rev-vdW-DF2 run on the reaction RuO(acac)* → RuO* + acac* on Ru(10-11), acac: acetylacetonate (remark: this method puts whole depositions too far uphill) finished: reaction energy for separately adsorbed reactants and products = -0.20 eV
RPBE//rev-vdW-DF2 run on HCOOH* + O* → HCOO* + OH* on Mo(111) (remark: not checked against measurements) finished: reaction energy for separately adsorbed reactants and products = -0.68 eV
rev-vdW-DF2 on r2SCAN+rVV10 geometries run on SiO2 glass, reaction Si-O + HCl → Si-Cl + H-O of one molecule with one Si-O bond, at one 1.62 Å bond picked as typical, with the attacked Si bonded to 4 O, and the leaving O to 2 Si at an angle of 142° to the bond (remark: the same calculation in r2SCAN+rVV10 missed its lab check on reaction energies; a learned potential made the glass) finished: ΔEr with respect to the isolated gas molecule and the empty glass host (exothermic if < 0) = 1.06 eV
RPBE//rev-vdW-DF2 run on CCH2CH2CCCH2CHC* → CH2CCCH2CHC* + CH2C* on Ir(211) (remark: not checked against measurements) finished: reaction energy for separately adsorbed reactants and products = 0.16 eV